Relaxed structures from a DFT study of F at the coincidence interface of Ir(111) with N-terminated wurtzite AlN(000-1)

They can include metastable forms and reference structures, such as a clean host or a free molecule. Learned potentials proposed many of the starting structures, and made any amorphous part.

A slab (Al36FIr69N36, net moment 5.9 μB), relaxed in r2SCAN with the first 30 atoms held:
142
Lattice="8.1561 4.7089 0 -8.1561 4.7089 0 0 0 34.36" pbc="T T F"
N -0.908 1.564 13.789
N -3.626 3.134 13.798
N 1.811 3.134 13.798
N -3.626 6.273 13.789
N 1.811 6.273 13.789
N -0.908 7.843 13.798
N -6.345 4.703 13.885
N -0.908 4.703 13.885
N 4.53 4.703 13.885
Al -2.703 1.592 14.441
Al 2.735 1.592 14.441
Al 0.014 3.104 14.441
Al -2.753 4.704 14.441
Al 2.684 4.704 14.441
Al 8.121 4.704 14.441
Al 0.016 6.301 14.441
Al -2.704 7.813 14.441
Al 2.733 7.813 14.441
Ir -2.273 2.333 16.893
Ir 3.165 2.333 16.893
Ir 0.44 2.362 16.893
Ir -6.345 4.703 16.882
Ir -3.609 4.707 16.893
Ir -0.908 4.703 16.882
Ir 1.828 4.707 16.893
Ir 4.53 4.703 16.882
Ir 7.265 4.707 16.893
Ir 0.446 7.042 16.893
Ir -2.278 7.071 16.893
Ir 3.159 7.071 16.893
N -2.717 1.568 6.5
N -5.436 6.277 6.5
N 0.001 6.277 6.5
N 0.001 3.136 6.635
N -2.719 4.707 6.635
N 2.718 4.707 6.635
N -2.718 7.845 6.635
N 2.72 7.845 6.635
N 0 9.415 6.635
Al -0.979 1.567 6.965
Al -3.588 3.074 6.965
Al 1.85 3.074 6.965
Al -6.307 4.769 6.957
Al -0.869 4.769 6.957
Al 4.568 4.769 6.956
Al -3.697 6.276 6.965
Al 1.74 6.276 6.966
Al -0.869 7.783 6.965
N -0.892 1.565 8.91
N -3.633 3.148 8.908
N 1.804 3.148 8.908
N -6.352 4.691 8.896
N -0.915 4.691 8.896
N 4.522 4.691 8.896
N -3.61 6.274 8.91
N 1.827 6.274 8.91
N -0.915 7.857 8.908
Al -5.441 6.271 9.41
Al -0.004 6.271 9.41
Al 5.434 6.271 9.41
Al -0.003 3.139 9.451
Al 5.435 3.139 9.451
Al -2.715 4.704 9.451
Al 2.722 4.704 9.451
Al 2.716 7.848 9.451
Al 0.004 9.413 9.451
N -5.443 6.267 11.341
N -0.006 6.267 11.341
N 5.431 6.267 11.34
N -5.442 3.142 11.362
N -0.005 3.143 11.362
N 5.432 3.143 11.362
N -2.711 4.703 11.362
N 2.726 4.703 11.362
N 0.008 9.412 11.362
Al -0.91 1.565 11.893
Al -3.625 3.132 11.898
Al 1.812 3.132 11.898
Al -6.343 4.706 11.926
Al -0.906 4.706 11.927
Al 4.531 4.706 11.926
Al -3.628 6.274 11.893
Al 1.809 6.274 11.893
Al -0.906 7.841 11.898
Ir -0.909 1.563 19.109
Ir 1.82 1.558 19.093
Ir -4.997 3.912 19.087
Ir -2.269 3.931 19.093
Ir 0.439 3.913 19.092
Ir 3.168 3.931 19.088
Ir 5.876 3.911 19.095
Ir -3.628 6.272 19.109
Ir -0.899 6.266 19.092
Ir 1.809 6.272 19.11
Ir 4.539 6.268 19.093
Ir 0.452 8.637 19.097
Ir 0.454 0.786 21.32
Ir -3.624 3.133 21.295
Ir -0.914 3.139 21.314
Ir 1.807 3.133 21.292
Ir 4.524 3.143 21.309
Ir -4.988 5.48 21.31
Ir -2.263 5.494 21.319
Ir 0.45 5.482 21.315
Ir 3.178 5.494 21.314
Ir 5.891 5.481 21.316
Ir -0.909 7.845 21.293
Ir 1.801 7.852 21.309
Ir -2.271 2.355 23.543
Ir 0.46 2.355 23.546
Ir 3.18 2.358 23.511
Ir -6.342 4.708 23.52
Ir -3.628 4.704 23.54
Ir -0.906 4.706 23.518
Ir 1.809 4.705 23.539
Ir 4.529 4.708 23.519
Ir 7.248 4.699 23.543
Ir -2.265 7.064 23.542
Ir 0.452 7.065 23.541
Ir 3.164 7.067 23.514
Ir -0.901 1.564 25.743
Ir 3.145 3.891 25.743
Ir -3.626 6.268 25.739
Ir 1.828 6.268 25.74
Ir 1.797 1.574 25.762
Ir -4.965 3.895 25.761
Ir -2.3 3.891 25.766
Ir 0.482 3.897 25.77
Ir 5.908 3.911 25.776
Ir -0.906 6.309 25.752
Ir 4.556 6.291 25.77
Ir 0.439 8.617 25.77
Ir -0.923 3.177 27.834
Ir -2.219 5.459 27.823
Ir 3.253 5.494 27.825
Ir -5.037 5.582 27.849
Ir 0.412 5.551 27.839
Ir 0.564 0.753 27.877
Ir 4.432 3.091 27.857
Ir 5.832 5.504 27.877
Ir 1.807 7.762 27.868
F 7.272 5.026 29.373

A slab (Al36FIr68N36, net moment 5.9 μB), relaxed in r2SCAN with the first 30 atoms held:
141
Lattice="8.1561 4.7089 0 -8.1561 4.7089 0 0 0 34.36" pbc="T T F"
N -0.908 1.564 13.789
N -3.626 3.134 13.798
N 1.811 3.134 13.798
N -3.626 6.273 13.789
N 1.811 6.273 13.789
N -0.908 7.843 13.798
N -6.345 4.703 13.885
N -0.908 4.703 13.885
N 4.53 4.703 13.885
Al -2.703 1.592 14.441
Al 2.735 1.592 14.441
Al 0.014 3.104 14.441
Al -2.753 4.704 14.441
Al 2.684 4.704 14.441
Al 8.121 4.704 14.441
Al 0.016 6.301 14.441
Al -2.704 7.813 14.441
Al 2.733 7.813 14.441
Ir -2.273 2.333 16.893
Ir 3.165 2.333 16.893
Ir 0.44 2.362 16.893
Ir -6.345 4.703 16.882
Ir -3.609 4.707 16.893
Ir -0.908 4.703 16.882
Ir 1.828 4.707 16.893
Ir 4.53 4.703 16.882
Ir 7.265 4.707 16.893
Ir 0.446 7.042 16.893
Ir -2.278 7.071 16.893
Ir 3.159 7.071 16.893
N -2.717 1.568 6.499
N -5.436 6.277 6.5
N 0.001 6.277 6.5
N 0.001 3.136 6.635
N -2.719 4.706 6.635
N 2.718 4.706 6.635
N -2.718 7.845 6.635
N 2.72 7.845 6.635
N 0 9.415 6.635
Al -0.979 1.567 6.965
Al -3.588 3.073 6.964
Al 1.849 3.073 6.965
Al -6.307 4.769 6.956
Al -0.869 4.769 6.956
Al 4.568 4.769 6.956
Al -3.697 6.276 6.965
Al 1.74 6.276 6.965
Al -0.869 7.782 6.965
N -0.891 1.565 8.91
N -3.633 3.148 8.908
N 1.804 3.148 8.908
N -6.352 4.691 8.896
N -0.915 4.691 8.896
N 4.523 4.691 8.896
N -3.61 6.274 8.91
N 1.827 6.274 8.91
N -0.915 7.857 8.908
Al -5.441 6.27 9.41
Al -0.003 6.271 9.41
Al 5.434 6.271 9.41
Al -0.002 3.139 9.451
Al 5.435 3.139 9.451
Al -2.715 4.704 9.451
Al 2.723 4.704 9.451
Al 2.716 7.848 9.451
Al 0.004 9.413 9.451
N -5.443 6.266 11.34
N -0.006 6.266 11.341
N 5.431 6.266 11.34
N -5.442 3.142 11.362
N -0.005 3.142 11.362
N 5.433 3.142 11.362
N -2.711 4.703 11.362
N 2.727 4.703 11.362
N 0.008 9.412 11.362
Al -0.91 1.565 11.893
Al -3.625 3.132 11.898
Al 1.813 3.132 11.898
Al -6.343 4.706 11.928
Al -0.906 4.706 11.927
Al 4.531 4.706 11.927
Al -3.628 6.274 11.893
Al 1.809 6.274 11.893
Al -0.906 7.841 11.898
Ir -0.913 1.566 19.107
Ir 1.819 1.56 19.091
Ir -4.996 3.912 19.09
Ir -2.27 3.93 19.097
Ir 0.439 3.915 19.093
Ir 3.168 3.931 19.09
Ir 5.875 3.913 19.094
Ir -3.625 6.272 19.108
Ir -0.899 6.267 19.089
Ir 1.812 6.271 19.109
Ir 4.538 6.268 19.096
Ir 0.447 8.64 19.092
Ir 0.457 0.784 21.31
Ir -3.622 3.132 21.3
Ir -0.905 3.137 21.316
Ir 1.808 3.132 21.292
Ir 4.512 3.135 21.32
Ir -4.992 5.484 21.304
Ir -2.26 5.497 21.317
Ir 0.45 5.494 21.321
Ir 3.174 5.491 21.317
Ir 5.896 5.476 21.316
Ir -0.907 7.848 21.291
Ir 1.799 7.854 21.304
Ir -2.27 2.354 23.526
Ir 3.178 2.358 23.533
Ir -6.348 4.707 23.512
Ir -3.627 4.712 23.534
Ir -0.912 4.705 23.517
Ir 1.808 4.691 23.531
Ir 4.528 4.709 23.517
Ir -2.254 7.069 23.53
Ir 0.45 7.051 23.532
Ir 3.167 7.056 23.534
Ir 0.454 2.351 23.555
Ir 7.248 4.705 23.557
Ir 1.807 1.557 25.744
Ir -4.985 3.923 25.71
Ir -2.286 3.905 25.707
Ir 4.533 6.299 25.707
Ir 0.457 8.638 25.744
Ir -0.869 1.548 25.779
Ir 0.488 3.878 25.804
Ir 3.142 3.894 25.754
Ir 5.948 3.913 25.805
Ir -3.658 6.303 25.767
Ir -0.897 6.311 25.752
Ir 1.774 6.294 25.767
Ir -1.083 3.194 27.821
Ir 4.483 3.197 27.836
Ir -2.293 5.429 27.819
Ir 0.378 5.505 27.837
Ir 3.211 5.544 27.819
Ir 5.754 5.618 27.821
Ir -4.831 5.37 27.878
Ir 1.993 7.775 27.877
F -5.907 4.455 29.437

A slab (Al36FIr69N36, net moment 5.9 μB), relaxed in r2SCAN with the first 30 atoms held:
142
Lattice="8.1561 4.7089 0 -8.1561 4.7089 0 0 0 34.36" pbc="T T F"
N -0.908 1.564 13.789
N -3.626 3.134 13.798
N 1.811 3.134 13.798
N -3.626 6.273 13.789
N 1.811 6.273 13.789
N -0.908 7.843 13.798
N -6.345 4.703 13.885
N -0.908 4.703 13.885
N 4.53 4.703 13.885
Al -2.703 1.592 14.441
Al 2.735 1.592 14.441
Al 0.014 3.104 14.441
Al -2.753 4.704 14.441
Al 2.684 4.704 14.441
Al 8.121 4.704 14.441
Al 0.016 6.301 14.441
Al -2.704 7.813 14.441
Al 2.733 7.813 14.441
Ir -2.273 2.333 16.893
Ir 3.165 2.333 16.893
Ir 0.44 2.362 16.893
Ir -6.345 4.703 16.882
Ir -3.609 4.707 16.893
Ir -0.908 4.703 16.882
Ir 1.828 4.707 16.893
Ir 4.53 4.703 16.882
Ir 7.265 4.707 16.893
Ir 0.446 7.042 16.893
Ir -2.278 7.071 16.893
Ir 3.159 7.071 16.893
N -2.717 1.568 6.5
N -5.436 6.277 6.5
N 0.001 6.277 6.5
N 0.001 3.136 6.635
N -2.719 4.707 6.635
N 2.718 4.707 6.635
N -2.718 7.845 6.635
N 2.72 7.845 6.635
N 0 9.415 6.635
Al -0.978 1.567 6.965
Al -3.588 3.074 6.965
Al 1.849 3.074 6.965
Al -6.307 4.769 6.956
Al -0.869 4.769 6.957
Al 4.568 4.769 6.956
Al -3.697 6.276 6.965
Al 1.741 6.276 6.966
Al -0.869 7.783 6.965
N -0.892 1.565 8.91
N -3.633 3.148 8.908
N 1.804 3.148 8.908
N -6.352 4.691 8.896
N -0.915 4.691 8.896
N 4.522 4.691 8.896
N -3.61 6.274 8.91
N 1.827 6.274 8.91
N -0.915 7.857 8.908
Al -5.441 6.27 9.41
Al -0.003 6.271 9.41
Al 5.434 6.271 9.41
Al -0.003 3.139 9.451
Al 5.435 3.139 9.451
Al -2.715 4.704 9.451
Al 2.722 4.704 9.451
Al 2.716 7.848 9.451
Al 0.004 9.413 9.451
N -5.443 6.267 11.341
N -0.006 6.267 11.341
N 5.431 6.266 11.34
N -5.442 3.142 11.362
N -0.005 3.143 11.362
N 5.433 3.142 11.362
N -2.711 4.703 11.362
N 2.727 4.703 11.362
N 0.008 9.412 11.362
Al -0.91 1.565 11.893
Al -3.625 3.132 11.898
Al 1.813 3.132 11.898
Al -6.343 4.706 11.927
Al -0.906 4.706 11.927
Al 4.531 4.706 11.927
Al -3.628 6.274 11.893
Al 1.809 6.274 11.893
Al -0.906 7.841 11.898
Ir -0.911 1.564 19.11
Ir 1.817 1.557 19.093
Ir -4.998 3.912 19.093
Ir -2.269 3.93 19.095
Ir 0.44 3.911 19.09
Ir 3.168 3.929 19.091
Ir 5.877 3.911 19.09
Ir -3.628 6.271 19.109
Ir -0.896 6.265 19.093
Ir 1.81 6.273 19.109
Ir 4.538 6.268 19.093
Ir 0.449 8.638 19.092
Ir 0.458 0.784 21.31
Ir -3.627 3.133 21.289
Ir -0.912 3.14 21.313
Ir 1.812 3.132 21.297
Ir 4.522 3.14 21.309
Ir -4.985 5.485 21.319
Ir -2.264 5.497 21.32
Ir 0.45 5.48 21.311
Ir 3.175 5.486 21.314
Ir 5.888 5.474 21.315
Ir -0.911 7.841 21.297
Ir 1.8 7.849 21.313
Ir -2.264 2.354 23.528
Ir 0.457 2.353 23.539
Ir 3.168 2.357 23.546
Ir -6.345 4.704 23.515
Ir -3.628 4.701 23.535
Ir -0.909 4.704 23.516
Ir 1.806 4.705 23.532
Ir 4.528 4.704 23.522
Ir 7.251 4.704 23.533
Ir -2.263 7.065 23.543
Ir 0.448 7.064 23.541
Ir 3.17 7.062 23.527
Ir -0.891 1.551 25.735
Ir -4.969 3.911 25.735
Ir -2.287 3.909 25.734
Ir 1.8 6.259 25.736
Ir 4.53 6.309 25.714
Ir 1.811 1.602 25.771
Ir 0.483 3.909 25.777
Ir 3.166 3.895 25.804
Ir 5.891 3.898 25.8
Ir -3.625 6.305 25.775
Ir -0.906 6.309 25.768
Ir 0.417 8.616 25.774
Ir 0.515 0.779 27.837
Ir -4.997 5.383 27.835
Ir -2.257 5.376 27.834
Ir 0.386 5.505 27.837
Ir 3.255 5.606 27.835
Ir 5.808 5.614 27.835
Ir -0.971 3.098 27.853
Ir 4.535 3.129 27.896
Ir 1.879 7.806 27.853
F 4.569 3.027 29.809

A slab (Al36FIr69N36, net moment 4.9 μB), relaxed in r2SCAN with the first 30 atoms held:
142
Lattice="8.1561 4.7089 0 -8.1561 4.7089 0 0 0 34.36" pbc="T T F"
N -0.908 1.564 13.789
N -3.626 3.134 13.798
N 1.811 3.134 13.798
N -3.626 6.273 13.789
N 1.811 6.273 13.789
N -0.908 7.843 13.798
N -6.345 4.703 13.885
N -0.908 4.703 13.885
N 4.53 4.703 13.885
Al -2.703 1.592 14.441
Al 2.735 1.592 14.441
Al 0.014 3.104 14.441
Al -2.753 4.704 14.441
Al 2.684 4.704 14.441
Al 8.121 4.704 14.441
Al 0.016 6.301 14.441
Al -2.704 7.813 14.441
Al 2.733 7.813 14.441
Ir -2.273 2.333 16.893
Ir 3.165 2.333 16.893
Ir 0.44 2.362 16.893
Ir -6.345 4.703 16.882
Ir -3.609 4.707 16.893
Ir -0.908 4.703 16.882
Ir 1.828 4.707 16.893
Ir 4.53 4.703 16.882
Ir 7.265 4.707 16.893
Ir 0.446 7.042 16.893
Ir -2.278 7.071 16.893
Ir 3.159 7.071 16.893
F 0.004 3.128 5.026
N 0.001 3.136 6.514
N -5.434 6.278 6.508
N 0.001 6.279 6.508
N 5.438 6.276 6.508
N -8.154 4.708 6.632
N -2.719 4.705 6.632
N 2.717 4.708 6.632
N -2.718 7.845 6.637
N 2.72 7.845 6.633
Al -0.985 1.555 6.97
Al -3.589 3.073 6.962
Al 1.863 3.075 6.969
Al -6.305 4.769 6.954
Al -0.877 4.781 6.961
Al 4.566 4.769 6.958
Al -3.695 6.275 6.967
Al 1.74 6.278 6.963
Al -0.869 7.785 6.966
N -0.885 1.576 8.899
N 1.792 3.149 8.897
N -3.634 3.15 8.907
N -6.354 4.69 8.895
N -0.909 4.681 8.885
N 4.521 4.689 8.898
N -3.608 6.274 8.911
N 1.828 6.274 8.909
N -0.916 7.86 8.91
Al -8.153 4.708 9.449
Al -2.712 4.703 9.45
Al 2.72 4.702 9.45
Al -5.442 6.272 9.404
Al -0.004 6.269 9.405
Al 5.436 6.272 9.404
Al -0.003 3.14 9.473
Al 5.435 3.139 9.453
Al 2.716 7.848 9.45
N -5.444 6.268 11.337
N -0.007 6.266 11.338
N 5.432 6.267 11.337
N -5.442 3.143 11.361
N -0.005 3.143 11.371
N 5.432 3.143 11.363
N -8.149 4.705 11.36
N -2.709 4.703 11.361
N 2.725 4.702 11.36
Al -0.912 1.563 11.896
Al -3.624 3.132 11.897
Al 1.815 3.132 11.902
Al -6.343 4.707 11.926
Al -0.907 4.709 11.931
Al 4.531 4.707 11.925
Al -3.629 6.273 11.892
Al 1.808 6.274 11.892
Al -0.906 7.841 11.897
Ir -0.905 1.563 19.11
Ir 1.825 1.557 19.092
Ir -4.993 3.911 19.091
Ir -2.265 3.929 19.093
Ir 0.445 3.912 19.091
Ir 3.173 3.929 19.093
Ir 5.882 3.911 19.091
Ir -3.624 6.272 19.11
Ir -0.894 6.266 19.093
Ir 1.814 6.272 19.11
Ir 4.543 6.266 19.093
Ir 0.454 8.638 19.093
Ir 0.463 0.784 21.32
Ir -3.619 3.133 21.294
Ir -0.907 3.138 21.312
Ir 1.818 3.133 21.294
Ir 4.53 3.138 21.312
Ir -4.98 5.478 21.311
Ir -2.255 5.493 21.32
Ir 0.458 5.478 21.311
Ir 3.182 5.493 21.32
Ir 5.895 5.478 21.311
Ir -0.901 7.842 21.294
Ir 1.812 7.847 21.312
Ir -2.257 2.351 23.531
Ir 0.466 2.352 23.542
Ir 3.18 2.351 23.531
Ir -6.332 4.701 23.517
Ir -3.619 4.7 23.541
Ir -0.895 4.702 23.517
Ir 1.819 4.7 23.541
Ir 4.543 4.701 23.516
Ir 7.256 4.7 23.542
Ir -2.253 7.061 23.541
Ir 0.461 7.06 23.531
Ir 3.185 7.061 23.541
Ir -0.883 1.561 25.748
Ir -2.277 3.898 25.749
Ir 3.16 3.898 25.749
Ir -3.602 6.269 25.748
Ir 1.835 6.269 25.747
Ir 0.441 8.606 25.749
Ir 1.832 1.591 25.752
Ir -4.951 3.906 25.774
Ir 0.486 3.906 25.775
Ir 5.923 3.906 25.774
Ir -0.887 6.299 25.752
Ir 4.551 6.299 25.752
Ir 0.539 0.724 27.828
Ir -2.18 5.434 27.828
Ir 3.257 5.434 27.828
Ir -0.987 3.125 27.858
Ir 4.45 3.125 27.858
Ir -4.993 5.581 27.863
Ir 0.444 5.582 27.863
Ir 5.882 5.582 27.863
Ir 1.733 7.834 27.858

A slab (Al36FIr69N36, net moment 5.9 μB), relaxed in r2SCAN with the first 30 atoms held:
142
Lattice="8.1561 4.7089 0 -8.1561 4.7089 0 0 0 34.36" pbc="T T F"
N -0.908 1.564 13.789
N -3.626 3.134 13.798
N 1.811 3.134 13.798
N -3.626 6.273 13.789
N 1.811 6.273 13.789
N -0.908 7.843 13.798
N -6.345 4.703 13.885
N -0.908 4.703 13.885
N 4.53 4.703 13.885
Al -2.703 1.592 14.441
Al 2.735 1.592 14.441
Al 0.014 3.104 14.441
Al -2.753 4.704 14.441
Al 2.684 4.704 14.441
Al 8.121 4.704 14.441
Al 0.016 6.301 14.441
Al -2.704 7.813 14.441
Al 2.733 7.813 14.441
Ir -2.273 2.333 16.893
Ir 3.165 2.333 16.893
Ir 0.44 2.362 16.893
Ir -6.345 4.703 16.882
Ir -3.609 4.707 16.893
Ir -0.908 4.703 16.882
Ir 1.828 4.707 16.893
Ir 4.53 4.703 16.882
Ir 7.265 4.707 16.893
Ir 0.446 7.042 16.893
Ir -2.278 7.071 16.893
Ir 3.159 7.071 16.893
N -2.717 1.568 6.5
N -5.436 6.277 6.5
N 0.001 6.277 6.5
N 0.001 3.136 6.635
N -2.719 4.707 6.635
N 2.718 4.707 6.635
N -2.718 7.845 6.635
N 2.719 7.845 6.635
N -0.001 9.416 6.635
Al -0.979 1.567 6.965
Al -3.588 3.074 6.965
Al 1.849 3.074 6.965
Al -6.307 4.77 6.956
Al -0.869 4.77 6.957
Al 4.568 4.77 6.956
Al -3.697 6.276 6.965
Al 1.74 6.276 6.966
Al -0.869 7.782 6.965
N -0.892 1.565 8.91
N -3.634 3.148 8.908
N 1.804 3.148 8.908
N -6.352 4.691 8.896
N -0.915 4.691 8.896
N 4.522 4.691 8.896
N -3.61 6.274 8.91
N 1.827 6.274 8.91
N -0.915 7.857 8.908
Al -5.441 6.271 9.41
Al -0.004 6.271 9.41
Al 5.434 6.271 9.41
Al -0.003 3.139 9.451
Al 5.435 3.139 9.451
Al -2.715 4.704 9.451
Al 2.722 4.704 9.451
Al 2.716 7.848 9.451
Al 0.004 9.413 9.451
N -5.443 6.267 11.341
N -0.006 6.267 11.341
N 5.431 6.267 11.34
N -5.442 3.142 11.362
N -0.005 3.143 11.362
N 5.432 3.142 11.362
N -2.711 4.703 11.362
N 2.726 4.703 11.362
N 0.008 9.412 11.362
Al -0.91 1.565 11.893
Al -3.625 3.132 11.898
Al 1.812 3.132 11.898
Al -6.343 4.706 11.927
Al -0.906 4.706 11.927
Al 4.531 4.706 11.927
Al -3.628 6.274 11.893
Al 1.809 6.274 11.893
Al -0.906 7.841 11.898
Ir -0.908 1.564 19.108
Ir 1.819 1.558 19.093
Ir -4.998 3.913 19.088
Ir -2.27 3.931 19.093
Ir 0.439 3.911 19.093
Ir 3.168 3.93 19.089
Ir 5.879 3.911 19.092
Ir -3.629 6.272 19.11
Ir -0.898 6.267 19.091
Ir 1.808 6.272 19.11
Ir 4.538 6.269 19.094
Ir 0.45 8.638 19.096
Ir 0.454 0.786 21.322
Ir -3.629 3.132 21.292
Ir -0.916 3.138 21.313
Ir 1.813 3.136 21.294
Ir 4.519 3.139 21.315
Ir -4.989 5.481 21.307
Ir -2.262 5.497 21.321
Ir 0.452 5.477 21.311
Ir 3.174 5.491 21.318
Ir 5.885 5.479 21.308
Ir -0.912 7.844 21.293
Ir 1.807 7.846 21.316
Ir 3.168 2.345 23.537
Ir -2.269 2.355 23.526
Ir -6.343 4.702 23.515
Ir -3.629 4.696 23.531
Ir -0.907 4.705 23.514
Ir 1.805 4.701 23.543
Ir 4.535 4.705 23.517
Ir 7.245 4.699 23.536
Ir -2.265 7.057 23.545
Ir 0.449 7.062 23.529
Ir 3.172 7.061 23.544
Ir 0.449 2.349 23.552
Ir -0.906 1.57 25.735
Ir -2.294 3.908 25.741
Ir 3.158 3.901 25.726
Ir -0.89 6.304 25.745
Ir 0.429 8.608 25.736
Ir 1.813 1.596 25.759
Ir -4.954 3.91 25.763
Ir 0.479 3.911 25.774
Ir 5.901 3.906 25.782
Ir -3.621 6.295 25.777
Ir 1.851 6.261 25.776
Ir 4.53 6.296 25.777
Ir 0.462 0.677 27.825
Ir -1.02 3.179 27.845
Ir -5.026 5.504 27.85
Ir -2.192 5.471 27.826
Ir 1.738 7.871 27.843
Ir 4.434 3.081 27.888
Ir 3.18 5.396 27.85
Ir 0.421 5.585 27.861
Ir 5.959 5.604 27.862
F 3.604 4.177 29.53

A slab (Al36FIr69N36, net moment 0.8 μB), relaxed in r2SCAN with the first 30 atoms held:
142
Lattice="8.1561 4.7089 0 -8.1561 4.7089 0 0 0 34.36" pbc="T T F"
N -0.908 1.564 13.789
N -3.626 3.134 13.798
N 1.811 3.134 13.798
N -3.626 6.273 13.789
N 1.811 6.273 13.789
N -0.908 7.843 13.798
N -6.345 4.703 13.885
N -0.908 4.703 13.885
N 4.53 4.703 13.885
Al -2.703 1.592 14.441
Al 2.735 1.592 14.441
Al 0.014 3.104 14.441
Al -2.753 4.704 14.441
Al 2.684 4.704 14.441
Al 8.121 4.704 14.441
Al 0.016 6.301 14.441
Al -2.704 7.813 14.441
Al 2.733 7.813 14.441
Ir -2.273 2.333 16.893
Ir 3.165 2.333 16.893
Ir 0.44 2.362 16.893
Ir -6.345 4.703 16.882
Ir -3.609 4.707 16.893
Ir -0.908 4.703 16.882
Ir 1.828 4.707 16.893
Ir 4.53 4.703 16.882
Ir 7.265 4.707 16.893
Ir 0.446 7.042 16.893
Ir -2.278 7.071 16.893
Ir 3.159 7.071 16.893
N 2.659 7.545 4.38
N 2.51 7.207 5.412
N -0.031 6.261 6.448
N 2.712 1.597 6.521
N -2.748 4.721 6.528
F 2.638 4.691 6.534
N 5.395 6.255 6.476
N -0.034 9.384 6.511
N -0.032 3.145 6.585
N -2.733 7.809 6.614
Al -0.929 1.538 6.856
Al -0.948 4.729 6.881
Al -3.66 6.237 6.944
Al -0.889 7.819 6.912
Al 1.709 2.997 7.002
Al -6.548 5.023 7.045
Al -3.222 3.135 7.093
Al 4.762 4.704 7.052
Al 1.575 6.092 7.051
N 1.863 6.275 8.839
N -0.919 1.56 8.905
N -3.636 3.126 8.912
N 1.821 3.171 8.896
N -6.333 4.678 8.874
N -0.91 4.714 8.901
N 4.512 4.698 8.907
N -3.633 6.278 8.935
N -0.915 7.83 8.912
Al -0.026 3.144 9.399
Al -2.707 4.733 9.426
Al -5.424 6.283 9.427
Al -0.035 6.27 9.428
Al -2.717 7.823 9.435
Al -0.028 9.401 9.41
Al -5.425 3.149 9.459
Al 2.74 4.689 9.492
Al 5.446 6.256 9.459
N -0.003 3.141 11.344
N -5.453 6.266 11.348
N 0.01 6.267 11.345
N 0.011 9.41 11.344
N 5.432 3.145 11.361
N -2.713 4.7 11.355
N 2.724 4.709 11.371
N 5.427 6.264 11.364
N 2.712 7.847 11.351
Al -0.901 1.565 11.883
Al -3.621 3.136 11.903
Al 1.799 3.129 11.9
Al -6.352 4.707 11.927
Al -0.904 4.699 11.912
Al 4.536 4.7 11.941
Al -3.629 6.273 11.886
Al 1.809 6.277 11.912
Al -0.905 7.845 11.89
Ir -0.909 1.563 19.11
Ir 1.821 1.558 19.092
Ir -4.997 3.912 19.091
Ir -2.269 3.93 19.093
Ir 0.441 3.912 19.091
Ir 3.169 3.93 19.093
Ir 5.878 3.912 19.091
Ir -3.628 6.272 19.11
Ir -0.898 6.267 19.093
Ir 1.809 6.272 19.11
Ir 4.539 6.267 19.093
Ir 0.45 8.639 19.093
Ir 0.455 0.785 21.32
Ir -3.627 3.134 21.294
Ir -0.915 3.139 21.311
Ir 1.81 3.134 21.294
Ir 4.523 3.139 21.311
Ir -4.987 5.48 21.31
Ir -2.263 5.494 21.32
Ir 0.45 5.48 21.31
Ir 3.174 5.494 21.32
Ir 5.888 5.479 21.31
Ir -0.909 7.843 21.294
Ir 1.804 7.848 21.311
Ir -2.268 2.353 23.531
Ir 0.455 2.353 23.541
Ir 3.17 2.353 23.531
Ir -6.342 4.703 23.516
Ir -3.629 4.701 23.541
Ir -0.905 4.703 23.516
Ir 1.808 4.702 23.541
Ir 4.532 4.703 23.516
Ir 7.245 4.701 23.541
Ir -2.263 7.062 23.541
Ir 0.451 7.062 23.531
Ir 3.174 7.062 23.541
Ir -0.895 1.562 25.747
Ir -2.289 3.899 25.748
Ir 3.148 3.899 25.748
Ir -3.614 6.271 25.748
Ir 1.823 6.271 25.747
Ir 0.429 8.608 25.749
Ir 1.82 1.592 25.752
Ir -4.963 3.908 25.774
Ir 0.474 3.908 25.774
Ir 5.911 3.908 25.774
Ir -0.899 6.301 25.752
Ir 4.538 6.301 25.751
Ir 0.527 0.728 27.828
Ir -2.191 5.435 27.828
Ir 3.245 5.434 27.828
Ir -1.001 3.125 27.858
Ir 4.437 3.126 27.858
Ir -5.006 5.584 27.863
Ir 0.432 5.585 27.863
Ir 5.867 5.586 27.863
Ir 1.719 7.836 27.858
